Simulation summary

Calculations on neutral interstitial O in LiNO3 (R-3c) (supercell of 30 atoms) with r2SCAN+D4 yield a calculated widest gap in the density of states around E_F of 2.767 eV and a calculated HOMO-LUMO gap of 2.767 eV.

With PBE+D3, we obtain for neutral S on the Sb site (3-fold site) in I2SSb2Se (Pmn21) (supercell of 24 atoms) a calculated widest gap in the density of states around E_F of 0.383 eV and a calculated HOMO-LUMO gap of 0.091 eV.

With r2SCAN, we obtain for a neutral Ga-on-Sb antisite (site 5 of 5) in Ga5AlAsSb5 (Pmm2) (24-atom cell) a calculated widest gap in the density of states around E_F of 0.247 eV and a calculated HOMO-LUMO gap of 0.000 eV.

Calculations on a neutral missing B atom (site 3 of 4) in AlB4P5 (Cm) (supercell of 30 atoms) with GFN1-xTB (tight binding) yield a calculated widest gap in the density of states around E_F of 1.245 eV and a calculated HOMO-LUMO gap of 0.000 eV.